Simulation summary

orthorhombic Fe4Pd2PtMn [Pmmm, #47] was studied in MACE-MPA-0 (machine-learned potential), where its bulk modulus B equals 154 GPa.

monoclinic Al2InSc3N6 [Cm, #8] (biaxial ε_∥ = +1.5%, (001) plane) was studied in LDA, where its hole conductivity effective mass (directional harmonic mean) equals 0.624 m_e.

trigonal GaBNP [P3m1, #156] was studied in PBEsol (remark: without LO-TO splitting), where its ω_max(Γ) equals 899 1/cm.

rhombohedral InCuF4 [R-3m, #166] was studied in SevenNet-0 (machine-learned potential) (remark: without LO-TO splitting), where its ω_max(Γ) equals 380 1/cm.

hexagonal Al2CuAg [P-6m2, #187] was studied in LDA, where its density of electronic states g(E) within roughly 0.2 eV on either side of the Fermi level equals 0.255 states/eV per atom.

Within optB88-vdW, monoclinic Pt2TaS6 [C2/m, #12] is found to have an atomic volume of 20 A^3/atom.

trigonal AlGa4InN6 [P3m1, #156] was studied in r²SCAN, where its atomic volume equals 12 A^3/atom.

Within PBE, monoclinic Ge3Si3N8 [Pm, #6] is found to have a shortest center-to-vertex distance in the Si coordination polyhedron of 1.744 angstrom and a distance from Si to its farthest first-shell neighbor of 1.786 angstrom.